Simulation summary

Sn4Ir2Mn (R-3m) | r2SCAN (remark: not the ground state; doubtful: it relaxed to a cell whose proportions differ from the given one's by over 8%) | volume: 19.8 Å³/atom
ZnW2C (R-3m) | PET-OMAD-S (machine-learned potential) | shear modulus (Hill average): 64.98 GPa | Young's modulus (Hill average): 176.9 GPa | elastic constant C11: 295.4 GPa | elastic constant C12: 145.4 GPa | elastic constant C13: 170.7 GPa | elastic constant C33: 358.9 GPa
Hf2TiW3C2 (P3m1), +2.25% biaxial strain in the (0001) plane | PBEsol+DMFT | largest lasting moment of a d shell in the paramagnet: 0.148 μB | largest instantaneous moment of a d shell: 1.564 μB | mass enhancement of the quasiparticles: 1.029
ScI3 (P63/m), started as P63 | HSE06+D3 | calculated band gap: 2.72 eV
wurtzite CdSe (P63mc) | mBJ | mean electron effective mass: 0.17 m_e; vs measured: electron mass 0.13 m_e (mean value)
PtNiCuAl (Pmmm) | r2SCAN | formation energy: -0.59 eV/atom
Ba2HgMoO6 (I4/m) | HSE12 | calculated smallest direct gap: 3.759 eV
NiPt4Fe5 (Pmmm) | HSE06 | density of states within about 0.2 eV of the Fermi level: 0.403 states/eV per atom | spin polarisation near the Fermi level: -53.07 % | largest spin moment on one atom: 3.470 μB